DFT results

[HSE06 hybrid DFT] In3P2Sb (Imm2), (010) surface, 19.3 Å film: valence band maximum below the vacuum level = 4.94 eV
[SevenNet-0+D3(BJ) (machine-learned potential)] GaP (P3m1), Zn substituting for Ga, 1 in 18: energy of substitution = 0.56 eV
[WC] La2ScInO6 (P21/c), (010) surface, 8.8 Å film: calculated band gap = 2.85 eV
[DFT (PBEsol)] NaLiAsPN4 (I-4), C-on-N substitution (CN), 1-in-16 replacement: energy of substitution = 3.54 eV